Simulation summary

* cubic rubidium nickel fluoride: r²SCAN+U total magnetic moment per atom 0.0 μB/atom [expt.: RbNiF3 (6H hexagonal perovskite, P63/mmc): saturation moment per atom 0.152 μB (4.2 K)]
* Ag2Zn3F8 (C2/m): r²SCAN average second-order on-site IFC of Ag atoms 54 N/m, average second-order on-site IFC of Zn atoms 179 N/m, average second-order on-site IFC of F atoms 95 N/m